Simulation summary

When SrNiIn4 (Cmcm) (r2SCAN structure, axes a < c < b) is calculated with r²SCAN + SOC, the ballistic-limit conductance per cross-sectional area, current crossing the (001) plane is 0.418 ×10¹⁵ S/m², the ballistic-limit conductance per cross-sectional area, current crossing the (100) plane is 0.547 ×10¹⁵ S/m², the ballistic-limit conductance per cross-sectional area, current crossing the (010) plane is 0.356 ×10¹⁵ S/m², the ballistic-limit conductance per cross-sectional area, current crossing the (110) plane is 0.539 ×10¹⁵ S/m², the ballistic-limit conductance per cross-sectional area, current crossing the (101) plane is 0.517 ×10¹⁵ S/m² and the ballistic-limit conductance per cross-sectional area, current crossing the (011) plane is 0.422 ×10¹⁵ S/m². We ran LAK on HfIr3 (Pm-3m) (remark: not checked against measurements) and found that its ballistic-limit conductance per cross-sectional area, current crossing the (001) plane is 0.866 ×10¹⁵ S/m², its ballistic-limit conductance per cross-sectional area, current crossing the (110) plane is 0.832 ×10¹⁵ S/m², its ballistic-limit conductance per cross-sectional area, current crossing the (111) plane is 0.839 ×10¹⁵ S/m² and its ⟨G/A⟩ in the ballistic limit, averaged over all plane normals is 0.846 ×10¹⁵ S/m². When cubic Mo<sub>3</sub>Sb<sub>7</sub> (Im-3m, cubic) (DFT-r2SCAN optimised crystal structure) is calculated with HSE06, the ballistic-limit conductance per cross-sectional area, current crossing the (001) plane is 0.297 ×10¹⁵ S/m², the ballistic-limit conductance per cross-sectional area, current crossing the (110) plane is 0.314 ×10¹⁵ S/m² and the ballistic-limit conductance per cross-sectional area, current crossing the (111) plane is 0.322 ×10¹⁵ S/m². When rhombohedral InMo<sub>6</sub>S<sub>8</sub> (R-3, rhombohedral) (DFT-r2SCAN optimised crystal structure) is calculated with LAK, the ballistic-limit conductance per cross-sectional area, current crossing the (0001) plane is 0.222 ×10¹⁵ S/m², the ballistic-limit conductance per cross-sectional area, current crossing the (10-10) plane is 0.146 ×10¹⁵ S/m², the ballistic-limit conductance per cross-sectional area, current crossing the (11-20) plane is 0.144 ×10¹⁵ S/m² and the ballistic-limit conductance per cross-sectional area, current crossing the (10-11) plane is 0.182 ×10¹⁵ S/m². When ZrIrSi (Pnma) (r2SCAN structure, axes b < a < c) is calculated with LAK, the ballistic-limit conductance per cross-sectional area, current crossing the (111) plane is 0.408 ×10¹⁵ S/m². When A15 Nb<sub>3</sub>Si (DFT-r2SCAN optimised crystal structure) is calculated with LAK (remark: the lattice has imaginary phonons at 295 K in one or more functionals), the ballistic-limit conductance per cross-sectional area, current crossing the (001) plane is 0.748 ×10¹⁵ S/m², the ballistic-limit conductance per cross-sectional area, current crossing the (110) plane is 0.806 ×10¹⁵ S/m² and the ballistic-limit conductance per cross-sectional area, current crossing the (111) plane is 0.823 ×10¹⁵ S/m². We ran HSE06 on cubic Ta<sub>3</sub>Ni<sub>2</sub>Si (Fd-3m, cubic) (DFT-r2SCAN optimised crystal structure) and found that its ballistic-limit conductance per cross-sectional area, current crossing the (001) plane is 0.169 ×10¹⁵ S/m², its ballistic-limit conductance per cross-sectional area, current crossing the (110) plane is 0.173 ×10¹⁵ S/m² and its ballistic-limit conductance per cross-sectional area, current crossing the (111) plane is 0.177 ×10¹⁵ S/m². We ran LAK on hexagonal PbTa<sub>3</sub>S<sub>6</sub> (P6<sub>3</sub>/mcm, hexagonal) (DFT-r2SCAN optimised crystal structure) and found that its ballistic-limit conductance per cross-sectional area, current crossing the (0001) plane is 0.0585 ×10¹⁵ S/m², its ballistic-limit conductance per cross-sectional area, current crossing the (10-10) plane is 0.241 ×10¹⁵ S/m², its ballistic-limit conductance per cross-sectional area, current crossing the (11-20) plane is 0.243 ×10¹⁵ S/m² and its ballistic-limit conductance per cross-sectional area, current crossing the (10-11) plane is 0.229 ×10¹⁵ S/m².